With DFT-HSE06, we obtain for the (100) surface of BaZnTiSe4 (space group P4/nbm) (8.1 Å film) an E_vac − E_VBM of 6.43 eV.

Calculations on Pu₂ZnGa₃ (space group #166) with DFT-r2SCAN yield a net magnetic moment μ of 1.87 μ_B/atom.